Calculations on Cd2CuV (P4/mmm) with r²SCAN (remark: not the ground state; doubtful) yield a formation energy of 0.22 eV/atom.
With MACE-MPA-0 (machine-learned potential), we obtain for ZnNi2Co (P4mm) a formation energy of -0.04 eV/atom.
Calculations on Ag3Mn (I4/mmm) with MACE-MPA-0 (machine-learned potential) (remark: not the ground state) yield a formation energy of 0.15 eV/atom.
Calculations on IrPt4Ag3 (P3m1) with MACE-MPA-0 (machine-learned potential) yield a formation energy of 0.10 eV/atom.